DFT results

Q: What does r2SCAN+rVV10 give for defect chalcopyrite mercury gallium selenide?
A: The per-axis rms displacement of Hg atoms from equilibrium at 298 K is 0.141 Å, the per-axis rms displacement of Ga atoms from equilibrium at 298 K is 0.108 Å and the per-axis rms displacement of Se atoms from equilibrium at 298 K is 0.108 Å.

Task: estimate the r2SCAN result for tantalum nitride (I4_1md, tetragonal).
Answer: per-axis rms displacement of Ta atoms from equilibrium at 298 K 0.037 Å and per-axis rms displacement of N atoms from equilibrium at 298 K 0.054 Å

Q: What does r2SCAN give for X1-holmium monosilicate?
A: The per-axis rms displacement of Ho atoms from equilibrium at 298 K is 0.065 Å, the per-axis rms displacement of Si atoms from equilibrium at 298 K is 0.060 Å and the per-axis rms displacement of O atoms from equilibrium at 298 K is 0.082 Å.

Task: estimate the r2SCAN+U result for V2CrAlO6 (R3, rhombohedral).
Answer: per-axis rms displacement of Al atoms from equilibrium at 298 K 0.060 Å, per-axis rms displacement of Cr atoms from equilibrium at 298 K 0.055 Å, per-axis rms displacement of V atoms from equilibrium at 298 K 0.057 Å and per-axis rms displacement of O atoms from equilibrium at 298 K 0.066 Å

Q: What does r2SCAN give for Sn6Fe6Sc (P6/mmm, hexagonal)?
A: The per-axis rms displacement of Sc atoms from equilibrium at 298 K is 0.097 Å, the per-axis rms displacement of Fe atoms from equilibrium at 298 K is 0.075 Å and the per-axis rms displacement of Sn atoms from equilibrium at 298 K is 0.076 Å.

Task: estimate the r2SCAN result for ZnCu2CaBa2O6 (P4/mmm, tetragonal).
Answer: per-axis rms displacement of Ba atoms from equilibrium at 298 K 0.083 Å, per-axis rms displacement of Ca atoms from equilibrium at 298 K 0.078 Å, per-axis rms displacement of Cu atoms from equilibrium at 298 K 0.071 Å, per-axis rms displacement of Zn atoms from equilibrium at 298 K 0.113 Å and per-axis rms displacement of O atoms from equilibrium at 298 K 0.103 Å

Q: What does r2SCAN give for LaPS (Pnma, orthorhombic)?
A: The per-axis rms displacement of La atoms from equilibrium at 298 K is 0.078 Å, the per-axis rms displacement of P atoms from equilibrium at 298 K is 0.088 Å and the per-axis rms displacement of S atoms from equilibrium at 298 K is 0.084 Å.

Task: estimate the r2SCAN+U result for MgNi4O8 (R-3m).
Answer: per-axis rms displacement of Mg atoms from equilibrium at 298 K 0.073 Å, per-axis rms displacement of Ni atoms from equilibrium at 298 K 0.057 Å and per-axis rms displacement of O atoms from equilibrium at 298 K 0.067 Å

Task: estimate the r2SCAN result for perovskite yttrium scandate.
Answer: per-axis rms displacement of Y atoms from equilibrium at 298 K 0.073 Å, per-axis rms displacement of Sc atoms from equilibrium at 298 K 0.063 Å and per-axis rms displacement of O atoms from equilibrium at 298 K 0.082 Å

Task: estimate the r2SCAN+rVV10 result for Rb2CuCl4 (Cmce).
Answer: per-axis rms displacement of Rb atoms from equilibrium at 298 K 0.158 Å, per-axis rms displacement of Cu atoms from equilibrium at 298 K 0.129 Å and per-axis rms displacement of Cl atoms from equilibrium at 298 K 0.152 Å

Task: estimate the r2SCAN+rVV10 result for Ca3GeSe4 (Pmm2, orthorhombic).
Answer: per-axis rms displacement of Ca atoms from equilibrium at 298 K 0.097 Å, per-axis rms displacement of Ge atoms from equilibrium at 298 K 0.139 Å and per-axis rms displacement of Se atoms from equilibrium at 298 K 0.097 Å

Task: estimate the r2SCAN+rVV10 result for Ba3Mn2S6 (I4/mmm).
Answer: per-axis rms displacement of Ba atoms from equilibrium at 298 K 0.101 Å, per-axis rms displacement of Mn atoms from equilibrium at 298 K 0.091 Å and per-axis rms displacement of S atoms from equilibrium at 298 K 0.106 Å

Task: estimate the r2SCAN result for AuBa2N2 (C2/c, monoclinic).
Answer: per-axis rms displacement of Ba atoms from equilibrium at 298 K 0.122 Å, per-axis rms displacement of Au atoms from equilibrium at 298 K 0.172 Å and per-axis rms displacement of N atoms from equilibrium at 298 K 0.121 Å

Q: What does r2SCAN give for rubidium hexafluoroarsenate (R-3, rhombohedral)?
A: The per-axis rms displacement of Rb atoms from equilibrium at 298 K is 0.160 Å, the per-axis rms displacement of As atoms from equilibrium at 298 K is 0.135 Å and the per-axis rms displacement of F atoms from equilibrium at 298 K is 0.180 Å.

Task: estimate the r2SCAN result for Ba2CuP2O8 (C2/m, monoclinic).
Answer: per-axis rms displacement of Ba atoms from equilibrium at 298 K 0.090 Å, per-axis rms displacement of Cu atoms from equilibrium at 298 K 0.084 Å, per-axis rms displacement of P atoms from equilibrium at 298 K 0.082 Å and per-axis rms displacement of O atoms from equilibrium at 298 K 0.108 Å

Task: estimate the r2SCAN+U result for cerium sesquioxide (P-3m1, trigonal).
Answer: per-axis rms displacement of Ce atoms from equilibrium at 298 K 0.076 Å and per-axis rms displacement of O atoms from equilibrium at 298 K 0.099 Å

Task: estimate the r2SCAN result for TiHf2C3 (P-3m1, trigonal).
Answer: per-axis rms displacement of Hf atoms from equilibrium at 298 K 0.045 Å, per-axis rms displacement of Ti atoms from equilibrium at 298 K 0.055 Å and per-axis rms displacement of C atoms from equilibrium at 298 K 0.058 Å

Task: estimate the r2SCAN result for ZrYSr2O6 (P2_1/c, monoclinic).
Answer: per-axis rms displacement of Sr atoms from equilibrium at 298 K 0.097 Å, per-axis rms displacement of Y atoms from equilibrium at 298 K 0.076 Å, per-axis rms displacement of Zr atoms from equilibrium at 298 K 0.086 Å and per-axis rms displacement of O atoms from equilibrium at 298 K 0.108 Å

Task: estimate the r2SCAN+rVV10 result for Al2CuAgTe4 (I-42m, tetragonal).
Answer: per-axis rms displacement of Ag atoms from equilibrium at 298 K 0.155 Å, per-axis rms displacement of Cu atoms from equilibrium at 298 K 0.136 Å, per-axis rms displacement of Al atoms from equilibrium at 298 K 0.113 Å and per-axis rms displacement of Te atoms from equilibrium at 298 K 0.112 Å

Q: What does r2SCAN+rVV10 give for Bi2K2RbCs3 (P3m1, trigonal)?
A: The per-axis rms displacement of Cs atoms from equilibrium at 298 K is 0.203 Å, the per-axis rms displacement of Rb atoms from equilibrium at 298 K is 0.220 Å, the per-axis rms displacement of K atoms from equilibrium at 298 K is 0.225 Å and the per-axis rms displacement of Bi atoms from equilibrium at 298 K is 0.163 Å.

Q: What does r2SCAN+rVV10 give for Y2GeTe4 (C2/m, monoclinic)?
A: The per-axis rms displacement of Y atoms from equilibrium at 298 K is 0.113 Å, the per-axis rms displacement of Ge atoms from equilibrium at 298 K is 0.155 Å and the per-axis rms displacement of Te atoms from equilibrium at 298 K is 0.108 Å.

Task: estimate the r2SCAN+U result for FeY2O5 (Pnma, orthorhombic).
Answer: per-axis rms displacement of Y atoms from equilibrium at 298 K 0.069 Å, per-axis rms displacement of Fe atoms from equilibrium at 298 K 0.063 Å and per-axis rms displacement of O atoms from equilibrium at 298 K 0.083 Å

Q: What does r2SCAN give for Ba7GeB6O18 (R-3, rhombohedral)?
A: The per-axis rms displacement of Ba atoms from equilibrium at 298 K is 0.100 Å, the per-axis rms displacement of Ge atoms from equilibrium at 298 K is 0.073 Å, the per-axis rms displacement of B atoms from equilibrium at 298 K is 0.087 Å and the per-axis rms displacement of O atoms from equilibrium at 298 K is 0.104 Å.

Task: estimate the r2SCAN result for AlGaMn4 (P-1, triclinic).
Answer: per-axis rms displacement of Mn atoms from equilibrium at 298 K 0.084 Å, per-axis rms displacement of Ga atoms from equilibrium at 298 K 0.085 Å and per-axis rms displacement of Al atoms from equilibrium at 298 K 0.084 Å